First-principles data

When AlGe$_2$Sb in I$\bar{4}$2d (lattice fixed to that of GaGe$_2$Sb) is calculated with SevenNet-l3i5 (machine-learned potential), the lowest zone-center optical phonon frequency (negative if imaginary) is 55.47 1/cm.
We ran r²SCAN+rVV10 on TiSeTe in P3m1 and found that its lowest zone-center optical phonon frequency (negative if imaginary) is 107.7 1/cm.
When V$_3$Cu$_2$ in I4/mmm is calculated with PBEsol, the lowest zone-center optical phonon frequency (negative if imaginary) is 152.0 1/cm, the phonon resistivity ρ$_{ph}$ perpendicular to c at T = 300 K is 25.30 μΩ cm, the c-axis resistivity due to electron-phonon scattering at 300 K is 50.12 μΩ cm, the λ$_{ep}$ is 0.460 and the electron mean free path λ (300 K) is 3.666 nm.
We ran PBEsol on half-Heusler CuMgBi (pressure: 3 GPa) and found that its lowest zone-center optical phonon frequency (negative if imaginary) is 155.7 1/cm.
We ran PBEsol on ordered Ga$_{0.25}$Al$_{0.75}$As in Amm2 and found that its lowest zone-center optical phonon frequency (negative if imaginary) is 62.08 1/cm, its lattice thermal conductivity (κ$_{xx}$ + κ$_{yy}$ + κ$_{zz}$)/3 at 300 K is 38.18 W/mK and its κ$_l$,avg (300 K, no isotope scattering) is 38.52 W/mK.
We ran r2SCAN on HgCd$_3$S$_2$Te$_2$ in P3m1 and found that its lowest zone-center optical phonon frequency (negative if imaginary) is 17.35 1/cm.
When AgGaC$_4$N$_4$ in P$\bar{4}$3m is calculated with r2SCAN, the lowest zone-center optical phonon frequency (negative if imaginary) is 28.59 1/cm, the average high-frequency dielectric constant is 2.242, the mean long-wavelength refractive index is 1.498 and the birefringence (n$_e$ − n$_o$) is 0.000.
When CsZn4BiAs2 in No. 123 (-2% uniaxial deformation along [001]) is calculated with PET-OMat-S (machine-learned potential), the lowest zone-center optical phonon frequency (negative if imaginary) is -30.68 1/cm.